Computed values

Compound & Space group & System & Functional & Remark & Result \\
\hline
trigonal Bi1 Cs1 H1 In1 & No. 156 & - & r2SCAN & - & heat of formation -0.4 eV atom⁻¹ \\
trigonal Cu8 Ni1 Ti3 & No. 164 & - & BEEF-vdW & - & average DOS within approximately ±0.4 eV of the Fermi level 0.757 states/eV per atom \\
monoclinic Pd2 Pt1 Tl1 & No. 12 & - & SOGGA & - & volume 16 Å³/atom \\
tetragonal Ag1 In4 Ni1 & No. 123 & at 3 GPa & HSE06 & - & calculated E$_g$ 0.0 eV \\
orthorhombic Bi2 O6 S1 & No. 68 & - & r2SCAN & doubtful: two programs disagree under PBEsol & m$_h$* (harmonic average over directions) 1.665 m₀ \\
SnZnO2 & P63mc & - & rVV10 & - & heat of formation -1.3 eV atom⁻¹ \\
rhombohedral As5 B2 In3 & No. 160 & - & SevenNet-l3i5 (machine-learned potential) & - & frequency of the lowest Γ-point optical mode (negative values denote imaginary frequencies) 19.17 1/cm \\
LiLaTe2 & R-3m & - & r2SCAN+D4 & - & volume 32 Å³/atom \\